MACE-MPA-0 (machine-learned potential) run on Mg3TiCoRh3 (I212121) finished: formation energy = -0.50 eV atom⁻¹